Compound, Space group, System, Theory, Remark, Result
β-Si3N4(0001) surface terminated with 6.0 NH2 and 6.0 NH per nm², -, "band of the Si-N stretch of NH2 bonded to Hf and Si (mixed with the motion of the slab's own bonds; one mode per cell) at the reacting site after the step N-H* + Hf(NEtMe)4 → N-Hf(NEtMe)3* + HNEtMe, lateral cell size 1.5 nm²", r2SCAN+rVV10, not checked against measurements; the product may have lower forms, "infrared intensity (per cell, field normal to the surface) 52 km/mol"
m-hafnium dioxide, -, "Ir_Hf, minimum-energy configuration at every charge state", HSE06, the spin is unsure; not checked against measurements, transition level above valence band (+1/0) 1.64 eV; pressure coefficient of the transition level's height above the valence band (+1/0) 24 meV/GPa; pressure coefficient of the transition level's depth below the conduction band (+1/0) -23 meV/GPa
a-InGaZnO4 (cooling rate 3 K/ps), -, "Ga atom (bonded to 5 O; to 6 O without the defect; 2.27 Å from the defect) at an O vacancy (charge +2; the missing O was bonded to 2 In and 2 Ga; nearest metals Ga at 2.0 Å, Ga at 2.3 Å, In at 2.5 Å, In at 2.5 Å and Ga at 3.0 Å)", HSE06 on r2SCAN geometries, such values missed their lab check; a learned potential made the glass, quadrupole coupling C_Q of ⁷¹Ga 13.7 MHz
4H-SiC, P63mc, "Sc on C's site, on the 2b site with 4 Si neighbours at a mean 1.88 Å, in the growth that favours it most, with chemical potentials relative to the elements of -1.22 eV for Sc and -0.06 eV for C", r2SCAN with HSE06 band edges, not converged with the cell's size; not checked against measurements, formation energy with Fermi level at valence band top (charge +2) 5.96 eV; formation energy with Fermi level at valence band top (charge +1) 7.04 eV; formation energy with Fermi level at valence band top (charge -1) 12.82 eV; formation energy with Fermi level at valence band top (charge -2) 16.30 eV; formation energy with Fermi level in mid gap 8.61 eV
a-SiO2 with a surface OH coverage of 4.1 per nm², -, "reaction CH3O3S* + H* → MeSO3H at a full inhibitor layer of methanesulfonic acid (bound by MeSO3H + OH* → CH3SO3* + H2O; 3.4 per nm²), lateral cell area: 1.45 nm²", transition-state theory on rev-vdW-DF2//r2SCAN+rVV10, r2SCAN+rVV10 missed its lab check on layers' densities and losses; one patch of a glass that a learned potential made; the products lie above the transition state; the slab has a lower form, Arrhenius activation energy of the forward reaction (250 °C) 0.88 eV; log10 of the rate constant of the forward reaction in s⁻¹ (250 °C) 3.6
hydroxylated monoclinic ZrO2(-111) facet bearing 4.5 bridging OH groups per square nanometer, -, "reaction Mo(MeCp)(CO)2(NO) → Mo(MeCp)(CO)(NO)* + CO (Mo(MeCp)(CO)2(NO) = dicarbonyl(methylcyclopentadienyl)(nitrosyl)molybdenum), cell footprint 1.33 nm², gas pressure set to 10 Pa", transition-state theory on HSE06-D3(BJ)//r2SCAN+rVV10, r2SCAN+rVV10 missed its lab check on sticking probabilities; a lower path may exist, "log10 of the net rate per site in s⁻¹, ignoring competing reactions (150 °C) -0.1; log10 of the net rate per site in s⁻¹, ignoring competing reactions (250 °C) -0.4; log10 of the net rate per site in s⁻¹, ignoring competing reactions (350 °C) -0.7; log10 of the net rate per site in s⁻¹, ignoring competing reactions (450 °C) -0.8"
dipalladium silicide, P-62m, "Pd randomly substituted for Si, Si-site fraction 17%, overall site fraction 5.8/100", PBEsol, many defects may have changed form on relaxing, shortest distance from Si to the nearest Si 2.93 Å; shortest distance from Si to the nearest Pd 2.26 Å; shortest distance from Pd to the nearest Pd 2.52 Å
Si(001)-(2×1):H surface, -, "band of the wag of BH2 bonded to two Ge (one mode per cell) at the reacting site after the step BH3(g) + H* → BH2* + H2(g) (at a surface Ge atom next to Ge), lateral cell size 2.4 nm²", rev-vdW-DF2, not checked against measurements; the product may have lower forms, "infrared intensity (per cell, field normal to the surface) 2.1 km/mol"
Ni + Se system (two neutral atoms in free space), -, "head-on impact, CM-frame energies, lowest electronic state obtained", scalar-relativistic MP2, "not checked against measurements; less sure, as one determinant describes the pair poorly", distance of closest approach (at 1 eV) 1.628 Å
dissociation of adsorbed HCOOH into adsorbed HCOO and H on Mo(110) with 2.3 preadsorbed Cp ligands per nm², -, simulation cell of 1.75 nm² in the surface plane, harmonic transition-state theory on r2SCAN+rVV10//rev-vdW-DF2, the same calculation in rev-vdW-DF2 missed its lab check on clean surfaces' barriers; any barrier to entering the layer is left out, "log10 of the reaction probability per collision from the gas (300 °C, if the layer doesn't block it) 0.0"
"amorphous multicomponent oxide with In, Ga and Zn cations in a mole ratio of 1:3:2", -, "O atom (bonded to 3 Ga; 3.89 Å from the defect) at interstitial H (charge -1; as H on metal; nearest metals Zn at 1.7 Å, Zn at 1.7 Å, Ga at 2.8 Å, Ga at 3.0 Å and Ga at 3.4 Å)", r2SCAN, "not checked against measurements; a learned potential made the glass; usually not the lowest form at this charge; without the cell's charged background, about 0.2 eV higher per unit of positive charge; with the core hole its sign may differ", initial-state O 1s binding-energy shift (relative to its element's mean in the defect-free film) 0.58 eV; initial-state O 1s binding-energy shift (relative to the same atom without the defect) 0.03 eV
bare TiN(100) surface, -, "reaction [C4H7O]* + MoF6 → F* + [C4H7O]MoF5* at a full inhibitor layer of butanal (bound by butanal → C4H7O* + ½ H2; 5.6 per nm²), less one molecule per cell,, cell footprint 1.78 nm², gas pressure set to 10 Pa", transition-state theory on rev-vdW-DF2//r2SCAN+rVV10, "not checked against measurements; a lower path may exist; from a constrained structure, not a true saddle; the top may be a constrained point on the way into the layer; with estimated vibrations", log10 of the rate constant of the reaction from the adsorbed state in s⁻¹ (400 °C) 1.0
bare Ru(0001), -, "reaction HfCp(NMe2)3 → C11H22HfN3* + H* (by C-H scission; HfCp(NMe2)3 = (cyclopentadienyl)tris(dimethylamido)hafnium) at a full inhibitor layer of pivalic acid (bound by tBuCOOH → C5H9O2* + ½ H2; 3.8 per nm²), 1.57 nm² cell, gas at 10 Pa", transition-state theory on rev-vdW-DF2//r2SCAN+rVV10, not checked against measurements; with estimated vibrations, Arrhenius activation energy of the reaction from the adsorbed state (250 °C) 2.05 eV; log10 of the rate constant of the reaction from the adsorbed state in s⁻¹ (250 °C) -11.3; log10 of the reaction probability per collision (250 °C) -26.3
adsorbate-free W(110) against non-crystalline Si3N4 with 4.3 NH2 and 4.3 NH per square nanometre, -, "initial uptake of TaCl5 after the inhibitor aniline (100 Pa; a full layer wherever it stays), at 10 Pa precursor", transition-state theory on r2SCAN+rVV10 (no better than guessing on published processes), "this method missed its lab check on sticking probabilities; first steps on ideal surfaces, not a film's selectivity; one patch of a glass that a learned potential made; the slab has a lower form; this approach missed its lab check on selectivity; uptake on W(110) may be too high", log10 of the uptake rate on W(110) over that on Si3N4 (250 °C) 0.0; log10 of the uptake rate on W(110) over that on Si3N4 (400 °C) 0.0; log10 of the uptake rate on W(110) over that on Si3N4 (550 °C) 0.1
one In atom on free-standing monolayer 1H-MoS2 with a vacancy of one Mo and all its six S neighbours, -, where it lands, r2SCAN+rVV10, this method missed its lab check, distance from the sheet's mid-plane 0.00 Å
"amorphous multicomponent oxide with In, Ga and Zn cations in a mole ratio of 1:4:1", -, "O atom (bonded to 2 Ga and 1 Zn; 2.79 Å from the defect) at interstitial H (charge -1; as H on metal; nearest metals Ga at 1.6 Å, Ga at 2.2 Å, Ga at 3.2 Å, Ga at 3.3 Å and In at 3.4 Å)", HSE06 on r2SCAN geometries, such values missed their lab check; a learned potential made the glass; usually not the lowest form at this charge; includes a lasting rearrangement of the glass, quadrupole coupling C_Q of ¹⁷O 5.83 MHz
"amorphous multicomponent oxide with In, Ga and Zn cations in a mole ratio of 1:1:2", -, "Zn atom (bonded to 4 O; 2.34 Å from the defect) at interstitial H (charge -1; as a hydroxyl; nearest metals Zn at 2.3 Å, In at 2.5 Å, In at 2.8 Å, Zn at 2.8 Å and Ga at 3.1 Å)", r2SCAN, "not checked against measurements; a learned potential made the glass; it may ionize in a larger cell; metals trap two of the electrons, and in HSE06 such forms are almost never as stable as charge +1; includes a lasting rearrangement of the glass; without the cell's charged background, about 0.2 eV higher per unit of positive charge; with the core hole its sign may differ", initial-state Zn 1s binding-energy shift (relative to its element's mean in the defect-free film) -0.10 eV; initial-state Zn 1s binding-energy shift (relative to the same atom without the defect) 0.24 eV
gas-phase reaction Al(OMe)3 + H2S → Al(OMe)2(SH) + MeOH, -, -, r2SCAN-D4//PBE0-D3(BJ), not checked against measurements; the saddle lies below the separated products; the reactants first form a complex; the barrier from the reactants' complex may be much higher, "activation enthalpy at 298 K (one step, from separated reactants) -36.8 kJ/mol"
copper, Fm-3m, "under equibiaxial tensile strain in the (100) plane, relaxed along the normal", RPBE, not checked against measurements, ideal biaxial strength (first peak of the true stress) 2.94 GPa; engineering biaxial strain at the peak stress 5 %
gaseous dicarbonyl(cyclopentadienyl)(ethyl)ruthenium (RuCpEt(CO)2), -, "O atom (bonded to C; one of 2 alike), isolated molecule", RPBE ΔSCF on r2SCAN+rVV10 geometries, "its lab check passed, but lacked some of these elements", "core-level O 1s binding energy (from the vacuum level, calibrated to one measured line) 538.61 eV; core-level O 1s binding-energy shift (relative to O bonded to 2 H in gaseous H2O) -1.29 eV"
"Pt (111), bare", -, "reaction Hf(NMe2)4 → C8H23HfN4* + H* (by C-H scission; Hf(NMe2)4 = tetrakis(dimethylamido)hafnium) at a full inhibitor layer of butanethiol (bound by BuSH → C4H9S* + ½ H2; 5.4 per nm²), cell footprint 1.67 nm², gas pressure set to 10 Pa", transition-state theory on r2SCAN+rVV10, "not checked against measurements; a higher saddle may lie on the way; a product has no bond to the surface, and might desorb; a surface atom is drawn up, over an unknown barrier; an unconfirmed saddle; with estimated vibrations", log10 of the reverse rate constant in s⁻¹ (250 °C) 6.6
"aqueous conversion of [Ge(HPO4)(OH)3]⁻ (tetrahedral, singlet, ligand bound by 1 phosphoryl O, protonated at phosphoryl O) to [Ge(H2PO4)(OH)4]⁻ (trigonal bipyramidal, singlet, ligand bound by 1 phosphoryl O, protonated at phosphoryl O ×2)", -, "balanced by liquid water; ligand, in any protonation state: phosphate", ωB97M-V/SMD//B3LYP-D4 with no outer waters, not checked against measurements, standard Gibbs energy change at 25 °C 2.1 kJ/mol
F-terminated bixbyite In2O3(111) (3.4 F nm⁻²), -, "ligand transfer F* + HCl → Cl* + HF, which hands Cl to a top In atom (originally bonded to 3 O and 3 F), lateral cell area of 1.78 nm²", RPBE//r2SCAN+rVV10, r2SCAN+rVV10 missed its lab check on barriers; a barrierless path may exist, "activation barrier (from the adsorbed state) 0.57 eV; transition-state energy (relative to the separated reactants) 0.67 eV; reverse barrier (from the adsorbed products) 1.37 eV; overall barrier (largest rise from any state to a later one, desorption included) 0.67 eV"
F on O's site in amorphous In-Ga oxide (In:Ga = 1:1), -, "at an O site originally bonded to Ga at 1.88 Å, Ga at 1.93 Å, In at 2.17 Å, Fermi level at the conduction band minimum, against ½F2 and ½O2", r2SCAN, a learned potential made the glass; not checked against measurements; one site in one model; includes a lasting rearrangement of the glass, formation energy (charge +1) -1.29 eV; formation energy (charge -1) 1.32 eV
C migration at Rh(100) (toward the bulk), -, "C coverage 1.7 atoms/nm², from the most stable surface site to the most stable subsurface site up to 2.15 Å deep", BEEF-vdW on rescaled rev-vdW-DF2 geometries, -, overall barrier (without zero-point energy) 1.70 eV
amorphous Ga2O3, -, "O atom (bonded to 4 Ga at 1.96 to 2.28 Å), defect-free quenched configuration #1", r2SCAN, such values missed their lab check; a learned potential made the glass, quadrupole coupling C_Q of ¹⁷O 2.52 MHz; field-gradient asymmetry η 0.89
the reaction AlHCl2* → AlCl2* + H* on Al-terminated θ-CuAl2(001), -, -, optB88-vdW//rev-vdW-DF2, this method puts whole depositions too far uphill, reaction energy (each species adsorbed separately) 0.07 eV
"bare CoSi2(111), ending in a Si-Co-Si trilayer", -, "surface Si atom (bonded to H, 3 Co and 2 Si, and to Al of the adsorbate; level with the adsorbate-free surface's top heavy atom) beside reacted AlH3(NMe3) (split into C3H11AlN (on Co and Si) and H (on Co)), coverage 0.91 per nm²", PBEsol ΔSCF on r2SCAN+rVV10 geometries, "its lab check passed, but had no case like this; other products may be lower", "core-level Si 2p3/2 binding energy (from the Fermi level, calibrated to one measured line) 99.52 eV; core-level Si 2p3/2 binding-energy shift (relative to the substrate's own line) -0.05 eV"
cobalt metal, P63/mmc, "P randomly substituted for Co, 3.1 defects per 100 lattice sites, initialized ferromagnetically", PBEsol, -, shortest distance from P to the nearest P 2.85 Å; shortest distance from P to the nearest Co 2.29 Å; shortest distance from Co to the nearest Co 2.37 Å
polar Pca2₁ HfO2 with cation-site fractions of 6.25% Mg and 12.5% Ta, -, "no applied stress, random alloy modelled by one Hf26Ta4Mg2O64 SQS, single-domain, axis convention: 1 the longest axis, 3 parallel to P on the fluorite-referenced branch", r2SCAN+rVV10, not checked against measurements, elastic constant C44 92 GPa; elastic constant C55 90 GPa; elastic constant C66 132 GPa
a-Al2O3 with a surface OH coverage of 7.2 per nm², -, "reaction pyrrole → NC4H4* + H* (by N-H scission), lateral cell area: 1.11 nm²", ωB97M-V//r2SCAN+rVV10, not checked against measurements; one patch of a glass that a learned potential made; the slab has a lower form, reaction energy (from the separated reactants to the adsorbed products) 0.20 eV